| Crystal | Space group | Case | Theory | Remark | Result |
|---|---|---|---|---|---|
| bilayer of PtSSe (S-Pt-Se from the bottom) on H-MoTe2 in AbA CaB stacking | - | bottom-up stacking notation, uppercase anions, strained into a commensurate 1×1 cell | rev-vdW-DF2 with spin-orbit coupling | not checked against measurements | computed bandgap energy 0.3 eV |
| non-crystalline Al2O3 layer over a non-crystalline InGa3Zn2O8 underlayer | - | O atom (bonded to 1 Al at 1.84 Å and 2 Ga at 1.84 to 1.94 Å; 0.5 Å into the amorphous Al2O3 from the interface) in a stack | HSE06 ΔSCF | atoms' shifts narrowly missed their lab check; one small model of the interface; includes this model's interface dipole | ΔE_B(O 1s) referenced to the average line position inside the a-InGa3Zn2O8 layer 0.22 eV |
| gaseous Ni(CO) | - | name: carbonylnickel | ωB97M-V//ωB97X-D3(BJ) | not checked against measurements | vertical EA 0.34 eV; vertical detachment energy (VDE) of the anion 0.39 eV |
| SnTiNi2 | No. 225 | after r2SCAN structural relaxation | r²SCAN+SOC + Boltzmann transport with a constant relaxation time | the same calculation in r2SCAN missed its lab check on Hall coefficients for a constant mean free path; the lattice has imaginary phonons at 295 K in one or more functionals | ordinary Hall effect (OHE) coefficient at 295 K (weak field, negative for electrons) 1.82 ×10⁻¹⁰ m³/C |